r2SCAN+rVV10 run on Pb-doped tetragonal (P42/nmc) HfO2 with Pb on 6.25% of cation sites and compensating vacancies on 3.12% of O sites, zero stress, one Hf30Pb2O62 special quasirandom structure (SQS) (remark: the tetragonal cell is distorted, and is tetragonal only on average) finished: average Z*_Born(Pb) = 3.41 e, average Z*_Born(Hf) = 5.22 e, average Z*_Born(O) = -2.64 e
r2SCAN+rVV10 run on Pb-doped tetragonal (P42/nmc) Hf0.5Zr0.5O2 with Pb on 9.38% of cation sites and compensating vacancies on 4.69% of O sites, zero stress, one Zr15Hf14Pb3O61 special quasirandom structure (SQS) (remark: the tetragonal cell is distorted, and is tetragonal only on average) finished: average Z*_Born(Pb) = 3.40 e, average Z*_Born(Hf) = 5.29 e, average Z*_Born(Zr) = 5.35 e, average Z*_Born(O) = -2.70 e